Simulation summary

compound & symmetry & system & method & remark & result \\
\hline
CaAu2In2 & - & (100) film, about 9 Å thick (on the ordered crystal's own axes) & r²SCAN & - & E$_{vac}$ − E$_{F}$ 3.96 eV \\
Sr$_{3}$Rh$_{4}$Zn$_{2}$ & C2/m & - & GGA-PBEsol & without LO-TO splitting & maximum zone-center phonon frequency (no LO-TO splitting) 257 cm⁻¹ \\
Sc4RhPdGa2 & R-3m & neutral Ga-on-Sc antisite (next to 4 Ga, 1 Pd and 3 Rh), 32-atom cell, from the pure elements & HSE & doubtful: it includes the strain energy of another functional's geometry & formation energy 0.88 eV \\
IrRhPd & P$\bar{3}$m1 & neutral missing rhodium atom (VRh), 54 atoms/cell & r²SCAN & - & average outward breathing displacement of the defect's nearest neighbours -0.043 Å; maximum atomic displacement in the host lattice 0.061 Å \\